Calculated properties

[PBEsol] Rh3LiNa2S6 (space group R-3) (remark: doubtful): static dielectric constant = 17